Calculated properties

compound; symmetry; case; functional; remark; result
rhodium silicide (RhSi); Pnma, #62; Mg substituting for Si (Mg_Si); RPBE on r2SCAN geometries; not checked against measurements; defect formation energy of dissolved Mg, chemical potentials fixed by bulk Mg and bulk Si 1.37 eV
gallium nitride (GaN); P63mc, #186; N primary knock-on atom (PKA), wurtzite structure, bonded to 4 Ga, 192-atom cell at 0 K, kicked along [-0.79 -0.21 1 -0.34], 40° from pointing at a bonded neighbour, on a line that passes 1.2 Å from the Ga atom 1.5 Å ahead; r2SCAN molecular dynamics; -; "max. PKA displacement (E_PKA = 35.7 eV) 4.47 Å; max. PKA displacement (E_PKA = 39.1 eV) 3.31 Å; max. PKA displacement (E_PKA = 42.8 eV) 4.08 Å"
amorphous oxide of In and Zn in the atomic ratio 2:1; -; "In atom (bonded to 6 O; 3.58 Å from the defect) at an O vacancy with one H 3.7 Å away (charge -1; as H on metal; the missing O was bonded to 1 In and 2 Zn; the metals nearest to the vacant site are Zn at 1.7 Å, In at 1.8 Å, Zn at 1.8 Å, Zn at 3.0 Å and In at 3.4 Å)"; DFT (r2SCAN); "not checked against measurements; a learned potential made the glass; it may ionize in a larger cell; metals trap two of the electrons, and in HSE06 such forms are almost never as stable as charge +1; without the cell's charged background, about 0.2 eV higher per unit of positive charge; with the core hole its sign may differ"; "In 1s BE shift (initial state only) vs. mean In BE of the defect-free film 0.13 eV; initial-state In 1s core-level binding energy shift relative to the same atom in the defect-free structure -0.04 eV"
V_O near the a-SiO2/1L-MoS2 interface; -; 2.5 Å into the amorphous SiO2 from interface 1, total charge 0, reaction: Si-Si + HCl → Si-Cl + H-Si; r2SCAN+rVV10; "one path at one site in one model; not checked against measurements"; "forward energy barrier 0.83 eV; reverse barrier 2.91 eV; energy of the final state relative to the initial state -2.08 eV"
Si3Ge (P-4m2) with B on 1.04% of the Si sites (3.8×10²⁰ cm⁻³); -; ordered alloy, periodic array of neutral dopants, site beside 4 Si, at the undoped r2SCAN lattice, site symmetry -42m; DFT (r2SCAN); "not checked against measurements; another form is close in energy, and other methods may prefer it"; Δ(E_VBM − EF) on switching on spin-orbit coupling for the pristine host in the rigid-band approximation (RBA) at the same p-type carrier density 0.036 eV
N vacancy near the interface of Si3N4 on polar GaN surfaces; -; 0.8 Å into the GaN from interface 2, the N face, (000-1), of GaN against Si3N4, at a site bonded to 3 Ga + 1 Si; hybrid DFT (HSE06); one site in one model; "net magnetic moment (spin only) in charge state -1 0.00 Bohr magnetons; shortest Si-Ga internuclear distance across the vacancy with the defect in charge state -1 2.53 Å"
cobalt (Co); Fm-3m, #225; substitutional Ru (Ru_Co), 108-site supercell; DFT (r2SCAN); -; "QTAIM atomic charge q(Ru) -0.33 e; shortest ruthenium-cobalt distance 2.53 Å; off-center displacement of Ru 0.00 Å; nearest-neighbour coordination of ruthenium 12; V_rel 4.7 Å^3; isotropic elastic dipole P_iso 6.1 eV"
Si2N2O; Cmc21; vanadium (V, which isn't a vacancy) on Si's site, charge -1, spin 1, about C1 symmetry, nucleus: O with 1 Si at 1.59 Å and 1 V at 1.81 Å, 1.81 Å from the atom with the most spin; DD-PBE0 on HSE06 geometries; -; "isotropic ¹⁷O hyperfine constant A_iso 4.66 MHz; ¹⁷O dipolar hyperfine coupling T (A∥ = a_iso + 2T) -0.87 MHz; ¹⁷O NQCC -2.63 MHz; net unpaired spin inside the atomic Voronoi polyhedron 0.024 electrons"
rocksalt MgO with 4 Al_Mg and 2 V_Mg per 16 f.u.; -; lowest arrangement found, stress-free, space group C2/m, pseudocubic axes a ≤ b ≤ c, single domain at 0 K and fixed strain; DFT (LDA); "the same calculation in r2SCAN+rVV10 missed its lab check; r2SCAN+rVV10 misses the rise in permittivity seen in real (Be,Mg)O films"; "average total (electronic + ionic) dielectric constant 13.9; static εr (E ∥ a) 22.2; b-axis static dielectric constant 9.45; static dielectric constant along c 9.90"
amorphous oxide of Ga and Zn in the atomic ratio 1:2; -; "O atom (bonded to 1 Ga and 3 Zn; 2.54 Å from the defect) at an O vacancy with one H 3.8 Å away (charge -1; as H on metal; the missing O was bonded to 2 Ga and 1 Zn; the metals nearest to the vacant site are Zn at 1.7 Å, Ga at 1.8 Å, Zn at 2.1 Å, Zn at 2.4 Å and Zn at 2.8 Å)"; DFT (r2SCAN); "such values missed their lab check; a learned potential made the glass; metals trap two of the electrons, and in HSE06 such forms are almost never as stable as charge +1"; "¹⁷O quadrupole coupling C_Q (eQV_zz/h) -2.82 MHz; quadrupole asymmetry parameter η 0.34"
Al(Me-amd)(C2H5)2(ads) → Al(C2H5)2(ads) + Me-amd(ads) on Al-terminated NiAl(100); -; Me-amd: N,N'-dimethylacetamidinate; r2SCAN+rVV10//rev-vdW-DF2; the same calculation in rev-vdW-DF2 missed its lab check; TS energy vs. gas-phase reactant -2.66 eV
gas-phase ion-pair formation e⁻ + SbMe2(tBu) → SbMe(tBu)⁺ + CH3⁻ + e⁻; -; -; CCSD(T)//ωB97X-D3(BJ); not checked against measurements; thermodynamic energy threshold E_thr at 0 K 9.69 eV
an O vacancy near the interface of amorphous Al2O3 on β-Ga2O3(-201); -; 3.4 Å into the amorphous Al2O3 from interface 1, at a site bonded to 3 Al, Fermi level at the VBM of β-Ga2O3, against O2 molecules; hybrid DFT (HSE06); "one site in one model; not checked against measurements"; "E^f (q = +1) 2.14 eV; E^f (q = 0) 5.77 eV"
SnO2(110) (rutile), hydroxylated, with 4.7 terminal OH/nm² and 4.7 bridging OH/nm²; -; "N atom (in C4H12N2Sn; bonded to 2 C and Sn; accepting an H bond from O) of the adsorbed product of the step O-H* + O-Sn(NMe2)3* → (O)2Sn(NMe2)2* + HNMe2 (earlier: Sn(NMe2)4 binds at O-H and loses NMe2 as HNMe2), coverage 0.78 per nm²"; r2SCAN+rVV10; the product may have lower forms; "length of the N–C bond 1.47 Å; length of the N–Sn bond 2.09 Å; d(H···A) of the H-bond accepted from O 1.57 Å; perpendicular height above the outermost heavy atom of the adsorbate-free substrate 1.5 Å"
gaseous GeMe3(SiH3); -; name: trimethyl(silyl)germane; G0W0@ωB97X-D3(BJ)//ωB97X-D3(BJ); -; "BE of occupied level 1 (levels counted from the highest, degeneracies grouped) 9.7 eV; BE of occupied level 2 (levels counted from the highest, degeneracies grouped) 10.6 eV; BE of occupied level 3 (levels counted from the highest, degeneracies grouped) 12.4 eV; BE of occupied level 4 (levels counted from the highest, degeneracies grouped) 13.9 eV; BE of occupied level 5 (levels counted from the highest, degeneracies grouped) 14.4 eV; BE of occupied level 6 (levels counted from the highest, degeneracies grouped) 15.8 eV"
hydroxylated monoclinic ZrO2(-111), with 4.5 bridging OH per nm²; -; C atom (bonded to 3 H and C) of intact adsorbed BuPO3H2, coverage 0.75 per nm²; r2SCAN+rVV10; at best metastable, as a reacted form is lower; "length of the C–H bond 1.09 Å; d(C–C) 1.52 Å; perpendicular height above the outermost heavy atom of the adsorbate-free substrate 5.8 Å"
tungsten disilicide (WSi2); I4/mmm, #139; Si_W–V_W defect complex; r2SCAN + transition-state theory with r2SCAN vibrations; "this method missed its lab check on diffusion in compounds; a lower path may exist"; base-10 logarithm of the c-axis defect diffusivity in cm²/s at 300 °C -60.5
hydroxylated β-Ga2O3(010), with 5.8 terminal OH and 5.8 bridging OH per nm²; -; reaction O-H* + GaMe2Cl → O-GaMeCl* + CH4 (first ligand exchange), 1.37 nm² cell; r2SCAN+rVV10; -; "ZPE contribution to the surface reaction barrier Ea, referenced to the adsorbed reactant -0.13 eV; zero-point correction to ETS, with the separated reactants as the zero of energy -0.08 eV; zero-point vibrational energy (ZPVE) correction to the adsorption energy of the reactant before it reacts 0.05 eV; ZPE correction to the reaction energy, separated reactants → separated products -0.03 eV"
cubic yttrium oxide; Ia-3, #206; O–Zr defect pair (O_i–Zr_Y), charge -1, C1 symmetry, local vibrational mode: the 2nd highest of 3; PBEsol at r2SCAN's lattice; "its lab check passed, but had no case like this; may lie within the host's longitudinal optical band"; ω_harm 611 1/cm
gaseous AlH(OSiH3); -; name: hydrido(siloxo)aluminium; binary-encounter-Bethe (BEB) theory on G0W0 levels//ωB97X-D3(BJ); not checked against measurements; electron energy at the ionization cross section maximum 64 eV
GaAlSb2; P-4m2, #115; Zr substituting for Ga (Zr_Ga), an ordered alloy; r2SCAN+rVV10 with HSE06 band edges; this method missed its lab check on levels; "E_ZPL (hole capture, initial charge 0) 0.66 eV; Franck–Condon shift for hole capture at charge 0 0.06 eV; full width at half maximum of the emission band at room temperature for hole capture at charge 0 0.14 eV"
SiO2 on the polar faces of GaN; -; "Ga atom (bonded to 3 N at 1.86 to 1.91 Å; 1.3 Å from the defect's centre; 1.0 Å into the GaN from the interface at the Ga face (0001) of GaN) at a Ga dangling bond (backed by three N) with added Cl (charge +2; 0.1 Å into the amorphous SiO2 from the interface at the Ga face (0001) of GaN) in a stack"; hybrid DFT (HSE06); "one small model of the interface; the passivant doesn't stay bonded at the defect; the defect has rebonded away from its first site"; ground-state intrinsic atomic orbital (IAO) charge on the gallium atom 0.90 e
gaseous BMe2(Me-amd); -; name: (N,N'-dimethylacetamidinato)dimethylborane; ωB97M-V//ωB97X-D3(BJ); the ion is at best metastable; "C 2p component of the MO hosting the attached electron after geometry relaxation of the anion 42 %; N 2p component of the MO hosting the attached electron after geometry relaxation of the anion 25 %; H 1s component of the MO hosting the attached electron after geometry relaxation of the anion 11 %; C 2s component of the MO hosting the attached electron after geometry relaxation of the anion 7 %; share of the attached electron's orbital in the relaxed anion not accounted for by the isolated atoms' occupied shells 12 %; RMS radius of the excess-electron orbital in the relaxed anion 2.2 Å"
Cl:Si0.5Ge0.5(100)-(2×1) with both atoms of every dimer singly Cl-terminated; -; "F atom (bonded to Si of the surface; one of 3 alike) of reacted ClF3 (split into Cl (on Si) and 3 × F (on Si)), coverage 0.82 per nm²"; HSE06 ΔSCF on r2SCAN+rVV10 geometries; "not checked against measurements; one random arrangement of the alloy; other products may be lower"; core-level F 1s binding-energy shift relative to F bonded to Cl in gaseous ClF3, a mean over 3 such atoms -1.30 eV
zero-bias junction of FE Hf0.5Zr0.5O2(001) (Pca2_1) with O-terminated IrO2(100) on both sides; -; 8 cation planes thick, ordered alloy, rutile IrO2 strained to fit the film, abrupt single-domain model, polarization counted from cubic fluorite, with 1/2 O removed for each outermost cation at its top interface, polarized toward the top interface, at the interface that the polarization points toward; r2SCAN+rVV10; "not checked against measurements; an electrode reconstructed; the film became distorted at an interface; the film reconstructed here"; "interplanar distance from the film's interfacial cation layer to the nearest electrode plane 1.17 Å; buckling Δz of the first electrode plane 0.84 Å; σ_Bader (electrode half next to the interface) -5.89 e/nm²; avg. Bader charge, outermost film O -1.17 e; maximum height of the film's O atoms above its outermost cation plane 0.96 Å"
OH-terminated m-HfO2(001) (7.6 bridging OH nm⁻²); -; "O atom (in CHO2; bonded to C, and to Hf of the surface) of reacted HCOOH (split into CHO2 (on Hf) and H (on O)), coverage 0.95 per nm²"; r2SCAN ΔSCF on r2SCAN+rVV10 geometries; "not checked against measurements; other products may be lower"; "O 1s binding energy shift relative to O bonded to C in gas-phase HCOOH -1.81 eV; O 1s binding-energy shift excluding final-state relaxation, relative to O bound to C in gaseous HCOOH 0.14 eV; core-hole screening part of the O 1s CLS relative to O bonded to C in an isolated HCOOH molecule -1.95 eV"
perovskite SrHfO3:Mg,W (1 Mg_Hf + 1 W_Hf per 8 f.u.); -; lowest arrangement found, stress-free, space group P-1, pseudocubic axes a ≤ b ≤ c; DFT (LDA); the same calculation in r2SCAN+rVV10 missed its lab check; "ω_soft (E ∥ a) 144 1/cm; soft TO mode frequency for E ∥ b 174 1/cm; ω_soft (E ∥ c) 136 1/cm; fraction of the a-axis ionic permittivity due to the soft mode 0.14; soft-mode fraction of the ionic dielectric constant along b 0.17; relative weight of the soft mode in the phonon part of the permittivity (E ∥ c) 0.18"
GaAs; F-43m; interstitial Be at the As core of the 90° Shockley partial, Burgers vector 1/6⟨112⟩, line along ⟨110⟩, glide plane (111), core structure: glide set, with the double-period reconstruction, one defect per 16.0 Å of line; HSE06 on r2SCAN geometries; "the same calculation in r2SCAN missed its lab check in Si; includes the potential of a charged line, which depends on the cell"; segregation energy from the bulk (charge state +2) to the dislocation core (charge state -2), Fermi level at mid-gap, sign chosen so that positive means attraction 1.82 eV
Si dangling bond (backed by two Si and one O) with added OH near the interface of SiO2 on Si0.75Ge0.25(001) strained to Si; -; 0.8 Å into the Si0.75Ge0.25 from interface 2; HISS; "one site in one model; shallow levels aren't counted; a lower structure may be missing"; q (E_VBM ≤ EF ≤ E_CBM, Si0.75Ge0.25) 0.00 e
Ge(100)-(2×1), with one H on each dimer atom; -; "etch step (*Ge)GeCl3 → *GeCl + GeCl2(g) (GeCl2 leaving; once the site has reacted with 2 HCl), 1.28 nm² cell"; r2SCAN+rVV10; its k-points omit Γ, so the gap may be too wide; "energy of the highest occupied state of the initial slab, referenced to vacuum -5.47 eV; lowest unoccupied level of the slab relative to the vacuum level before reaction -4.01 eV"
activated complex in the gas-phase protolytic reaction between TaH2I3 and H2 that yields TaH3I2 and HI; -; singlet path; ωB97X-D3(BJ); -; "incipient H–I bond distance 1.64 Å; MBO of the forming H–I bond 0.86"
a-GeSe; -; reaction Ge-Se + NH3 → Ge-NH2 + H-Se of one molecule with one Ge-Se bond, at one 2.4 Å bond picked as typical, with the attacked Ge bonded to 2 Se and 2 Ge, and the leaving Se to 2 Ge at an angle of 94° to the bond; r2SCAN on r2SCAN+rVV10 geometries; "not checked against measurements; a learned potential made the glass; other bonds change too"; energy of the unreacted molecule adjacent to the bond vs. the isolated molecule and guest-free glass 0.55 eV